the gas-phase reaction MoOI3 → MoOI2 + I was studied in r2SCAN+rVV10//PBE0-D3(BJ) (remark: not checked against measurements), where its enthalpy change for the reaction at 298 K equals 231.2 kJ mol⁻¹. Within RPBE//PBE0-D3(BJ), the gas-phase reaction MoO2Cl2 → MoO2Cl + Cl is found to have an enthalpy change for the reaction at 298 K of 400.8 kJ mol⁻¹.